Calculated properties

Formula, Symmetry, Theory, Volume [Å³/atom]
Li2AcSbS4, C2, HSE06, 23.6
Cs1 Cu1 K2 Si4, #40, r²SCAN, 31.9
Ba2 Br2 F4 O2 U1, #12, r²SCAN, 21.1
Cs1 Na2, #74, r²SCAN, 61.5